DFT results

1. ordered Cd<sub>0.5</sub>Hg<sub>0.5</sub>Ru<sub>2</sub>P (space group Amm2), 1:1 superlattice: DFT (PBEsol) volume 15.1 Å³ per atom